Calculated properties

Calculations on Pb3Sr9N2(01-11) surface (space group P-3m1) with r2SCAN yield a surface energy γ of 0.58 J/m².

With r2SCAN+rVV10, we obtain for ScAs3S6(02-21) surface (space group R-3) (remark: perhaps lowered by a distortion) a surface energy γ of 0.32 J/m².

Calculations on the (101) surface of Pd2Se3 (space group Pbcn) with r2SCAN+rVV10 yield a surface energy γ of 0.72 J/m².

Calculations on RuNb4Ta4(631) surface (space group I4/mmm) with r2SCAN+rVV10 yield a surface energy γ of 3.14 J/m².

Calculations on AlBiTeCl4(101) surface (space group I-4) with r2SCAN+rVV10 yield a surface energy γ of 0.18 J/m².

With r2SCAN+rVV10, we obtain for the (010) surface of SrNb2O4 (space group Pbcm) a surface energy γ of 1.33 J/m².

Calculations on the (01-18) surface of HgCdTe2 (space group R3m) with r2SCAN+rVV10 yield a surface energy γ of 0.31 J/m².

With r2SCAN+rVV10, we obtain for monoclinic N2O4(11-1) surface a surface energy γ of 0.14 J/m².

With r2SCAN, we obtain for SnZnLi2S4(011) surface (space group Pc) a surface energy γ of 0.38 J/m².

With r2SCAN, we obtain for Tb(211) surface (space group Im-3m) (remark: perhaps lowered by a distortion) a surface energy γ of 0.88 J/m².

With r2SCAN, we obtain for La4O4SeS2(001) surface (space group Amm2) a surface energy γ of 0.87 J/m².

With r2SCAN+rVV10, we obtain for Zn2Ni4Y3(111) surface (space group Amm2) (ISPIN = 1) a surface energy γ of 1.66 J/m².

Calculations on NbTaO4(010) surface (space group P21) with r2SCAN yield a surface energy γ of 1.35 J/m².

With r2SCAN, we obtain for Zn3Sr2O5(140) surface (space group Amm2) a surface energy γ of 0.71 J/m².

Calculations on Tl3AsS3(21-31) surface (space group R3m) with r2SCAN+rVV10 yield a surface energy γ of 0.37 J/m².

With r2SCAN, we obtain for AlFe14Mn(201) surface (space group Cmmm) a surface energy γ of 2.42 J/m².

Calculations on In4Se(301) surface (space group I4/m) with r2SCAN+rVV10 (remark: perhaps lowered by a distortion) yield a surface energy γ of 0.44 J/m².

With r2SCAN+rVV10, we obtain for the (10-1) surface of AgBi3S5 (space group C2/m) a surface energy γ of 0.55 J/m².

With r2SCAN, we obtain for AuPd4B(22-1) surface (space group C2/c) a surface energy γ of 1.43 J/m².

Calculations on TaPbS2(0001) surface (space group P-6m2) with r2SCAN yield a surface energy γ of 0.41 J/m².

Calculations on Os13Mn3(211) surface (space group Amm2) with r2SCAN yield a surface energy γ of 3.12 J/m².

Calculations on the (201) surface of GeSiSe3 (space group C2/m) with r2SCAN+rVV10 yield a surface energy γ of 0.25 J/m².

With r2SCAN+U, we obtain for NiKSbO4(100) surface (space group Cm) a surface energy γ of 0.39 J/m².

Calculations on the (100) surface of SrGe2 (space group Pnma) with r2SCAN yield a surface energy γ of 0.54 J/m².